First-principles data

Within PET-MAD, on structures that it relaxed and DFT didn't, the Hf3InGaN2(001) surface (P2/m, no. 10) (remark: on (001), next to Ga) is found to have a barrier to splitting gaseous H2O by a learned potential, which relaxed the structures of 0.04 eV, a barrier to splitting adsorbed H2O by a learned potential, which relaxed the structures of 0.53 eV and a transition-state energy for splitting H2O by a learned potential, which relaxed the structures of 0.04 eV. the Mg12Zn7Al2(0001) surface (P-3, no. 147) was studied in PET-MAD, on structures that it relaxed and DFT didn't (remark: on (0001), next to Mg), where its barrier to splitting gaseous H2O by a learned potential, which relaxed the structures equals 0.28 eV, its barrier to splitting adsorbed H2O by a learned potential, which relaxed the structures equals 0.72 eV, its transition-state energy for splitting H2O by a learned potential, which relaxed the structures equals 0.28 eV and its energy of H2O's fragments side by side by a learned potential, which relaxed the structures equals -2.02 eV. Within PET-MAD, on structures that it relaxed and DFT didn't, the (001) surface of Li2IrO3 (P21/m) (remark: on (001), with the saddle 0.76 eV below the gas) is found to have a barrier to splitting gaseous H2O by a learned potential, which relaxed the structures of 0.00 eV. The (0001) surface of Zr2SnN (P63/mmc) was studied in PET-MAD, on structures that it relaxed and DFT didn't (remark: on the Zr side of (0001), with the saddle 0.43 eV below the gas), where its barrier to splitting gaseous H2O by a learned potential, which relaxed the structures equals 0.00 eV. Within PET-MAD, on structures that it relaxed and DFT didn't, the MnFe6Co4Al(001) surface (Pmm2, no. 25) (remark: on the second side of (001), with the saddle 0.15 eV below the gas) is found to have a barrier to splitting gaseous H2O by a learned potential, which relaxed the structures of 0.00 eV. the W2NiPt3(110) surface (Pmmn, no. 59) was studied in PET-MAD, on structures that it relaxed and DFT didn't (remark: on (110), with the saddle 0.45 eV below the gas), where its barrier to splitting gaseous H2O by a learned potential, which relaxed the structures equals 0.00 eV. Within PET-MAD, on structures that it relaxed and DFT didn't, the (1015) surface of Co4Ni3Pt8 (I4/mmm) (remark: on (1 0 15), O next to Co, H to Pt) is found to have a barrier to splitting gaseous H2O by a learned potential, which relaxed the structures of 0.03 eV, a barrier to splitting adsorbed H2O by a learned potential, which relaxed the structures of 0.72 eV and a transition-state energy for splitting H2O by a learned potential, which relaxed the structures of 0.03 eV. Within PET-MAD, on structures that it relaxed and DFT didn't, the V2Ag6C(0001) surface (P-3m1, no. 164) (remark: on the second side of (0001), next to Ag) is found to have a barrier to splitting gaseous H2O by a learned potential, which relaxed the structures of 1.33 eV, a barrier to splitting adsorbed H2O by a learned potential, which relaxed the structures of 1.59 eV, a transition-state energy for splitting H2O by a learned potential, which relaxed the structures of 1.33 eV and an energy of H2O's fragments side by side by a learned potential, which relaxed the structures of 0.96 eV. Within PET-MAD, on structures that it relaxed and DFT didn't, the Cu4Be(11-2) surface (P21/m, no. 11) (remark: on (11−2), O next to Be, H to Cu) is found to have a barrier to splitting gaseous H2O by a learned potential, which relaxed the structures of 0.01 eV, a barrier to splitting adsorbed H2O by a learned potential, which relaxed the structures of 0.52 eV and a transition-state energy for splitting H2O by a learned potential, which relaxed the structures of 0.01 eV. the Zr3Mo2N6(0001) surface (P-6m2, no. 187) was studied in PET-MAD, on structures that it relaxed and DFT didn't (remark: on (0001), nearest to N), where its barrier to splitting gaseous H2O by a learned potential, which relaxed the structures equals 1.07 eV, its barrier to splitting adsorbed H2O by a learned potential, which relaxed the structures equals 1.43 eV and its transition-state energy for splitting H2O by a learned potential, which relaxed the structures equals 1.07 eV.